Calculated properties

When Zr2PtS4Se2 in C2/m is calculated with r²SCAN+D3(BJ), the hole effective mass mh* harmonically averaged over directions is 0.504 mₑ.